At the DFT (LDA) level, ordered Si₂.₅Ge₀.₅C₂ (Imm2) shows a cell volume per atom of 11.7 Å³ per atom. According to PET-OMat-S+D3(BJ) (machine-learned potential), CsRbNiBi2 (Cmcm) has a cell volume per atom of 35.7 Å³ per atom. According to DFT (r2SCAN), CsKTaBr4I2 (I-4m2) has a cell volume per atom of 37.1 Å³ per atom. According to DFT (PBEsol), CuHgO₂ (C2/m) has a cell volume per atom of 13.7 Å³ per atom. At the MACE-MPA-0 (machine-learned potential) level, Cd₆Zn₄Se₂TeS₇ (Pm) shows a cell volume per atom of 25.4 Å³ per atom. According to DFT (r2SCAN), Co₂PdNi (P6̄m2) has a cell volume per atom of 11.9 Å³ per atom. At the DFT (r2SCAN) level, SnGeSc₄Te₈ (C222) shows a cell volume per atom of 30.2 Å³ per atom. At the PET-OMAD-S (machine-learned potential) level, In₂B₂PSb₃ (P4̄m2) shows a cell volume per atom of 23.2 Å³ per atom. At the MACE-MPA-0 (machine-learned potential) level, Ca₂Cu₂Ga (Immm) shows a cell volume per atom of 21.3 Å³ per atom. According to hybrid DFT (HSE06), Cd₂HgSeTe₂ (Cm) has a cell volume per atom of 33.2 Å³ per atom. At the vdW-DF-cx level, Fe₆GaGe (Fm3̄m) shows a cell volume per atom of 11.7 Å³ per atom. At the DFT (PBEsol) level, ScIr₂Co (C2/m) shows a cell volume per atom of 13.9 Å³ per atom. At the DFT (r2SCAN) level, AlGeO₃ (P3̄1m) shows a cell volume per atom of 11.6 Å³ per atom. At the DFT (r2SCAN) level, Sr₃Cu₂In₄ (C2/m) shows a cell volume per atom of 27.2 Å³ per atom. At the r2SCAN+rVV10 level, ordered Zr₀.₅Ti₀.₅O₂ (I4₁md) shows a cell volume per atom of 11.5 Å³ per atom. At the DFT (PBEsol) level, Sr3Au2Sn2 (C2/m) shows a cell volume per atom of 29.8 Å³ per atom. According to DFT (r2SCAN), Ti₂Ta₂Pt₄Al₃Cu₅ (Fmm2) has a cell volume per atom of 14.4 Å³ per atom. According to DFT (PBEsol), Cs₄IrS₄ (C2/m) (remark: not the ground state) has a cell volume per atom of 34.2 Å³ per atom. At the DFT (r2SCAN) level, ordered Sr₃In₀.₅Al₀.₅ (I4/mmm) shows a cell volume per atom of 44.0 Å³ per atom. At the MACE-MPA-0 (machine-learned potential) level, K₄Au₂PBi (Amm2) (remark: doubtful: it relaxed to a cell whose proportions differ from the given one's by over 8%) shows a cell volume per atom of 33.4 Å³ per atom. At the DFT (r2SCAN) level, LiNbO3-type ZnSnO₃ shows a cell volume per atom of 11.3 Å³ per atom. According to PET-OMat-S (machine-learned potential), Fe₈Zn (I4/mmm) has a cell volume per atom of 11.7 Å³ per atom. According to DFT (r2SCAN), ordered Sn₀.₅Si₂.₅C (Pmm2) has a cell volume per atom of 14.7 Å³ per atom. According to DFT (r2SCAN), ordered ScIn₀.₈Ga₀.₂ (P4/mmm) has a cell volume per atom of 21.5 Å³ per atom. At the rVV10 level, HfMoSn₂Se₈ (C2/m) (remark: not the ground state) shows a cell volume per atom of 25.8 Å³ per atom. At the DFT (PBEsol) level, In₂STe₂ (Imm2) shows a cell volume per atom of 32.0 Å³ per atom. According to PET-OMat-S (machine-learned potential), Sr2Ni3 (P-3m1) has a cell volume per atom of 24.6 Å³ per atom. According to DFT (r2SCAN), InSnBi (F-43m) has a cell volume per atom of 33.7 Å³ per atom. According to PET-OMat-S (machine-learned potential), Fe2CoB2 (P4/mbm) has a cell volume per atom of 8.5 Å³ per atom. According to r2SCAN+SOC, Ti₂Pt₆Cu₃Ag (Cm) has a cell volume per atom of 14.4 Å³ per atom. At the r2SCAN+SOC level, La₆InPb₂ (P6̄2m) shows a cell volume per atom of 34.4 Å³ per atom. At the DFT (PBEsol) level, Ag3Cu (P4/nmm) shows a cell volume per atom of 15.3 Å³ per atom.